Computed values

Crystal	Symmetry	Theory	E_form [eV/atom]
Cs₄B₉Se₉	P1̄	r2SCAN+rVV10	-0.71